[HSE06] Hf₂NbIr₉ (P-3m1): E_f = -0.90 eV per atom
[PBEsol+D3] Ba₅Bi₂O₂ (C2/m): E_f = -1.84 eV per atom
[HSE06] PdV₂S₂Se₄ (C2/m), ultrathin sheet, 1-layer-thick film (remark: doubtful: it includes the strain energy of another functional's geometry): E_f = -0.67 eV per atom
[r²SCAN] ZnHg₃Te₄ (Pmn2₁): E_f = -0.28 eV per atom